| Formula | Symmetry | Method | Result | measured |
|---|---|---|---|---|
| ScFe | C2/m | DFT (r2SCAN) | formation energy -0.09 eV per atom | - |
| rhombohedral YInTeSe | R3m, no. 160 | rev-vdW-DF2 | calculated band gap 0.33 eV | - |
| orthorhombic ZrNbMoN$_5$ | Pnma, no. 62 | DFT (r2SCAN) | volume 13.2 Å³ per atom | - |
| Ti5Fe8Ge3 | Pm-3m | DFT (r2SCAN) | calculated least direct gap 0.81 eV; calculated band gap with spin-orbit coupling 0.74 eV | - |
| rhombohedral ArSe$_2$ | R$\bar{3}$, no. 148 | r²SCAN+rVV10 | calculated band gap 1.98 eV | - |
| monoclinic TeO$_2$ | P2$_1$/m, no. 11 | r²SCAN+D4 | density 5.62 g/cm³; energy above competing phases 93 meV/atom | TeO2 (paratellurite, P43212): density 6.018 g/cm³ (X-ray) |
| orthorhombic InOsO$_4$ | Pnc2, no. 30 | DFT (r2SCAN) | shear modulus 81 GPa; Young's modulus 214 GPa | - |
| rhombohedral Ti$_3$Nb$_2$Mn$_5$ | R$\bar{3}$m, no. 166 | DFT (r2SCAN) | formation energy -0.08 eV per atom | - |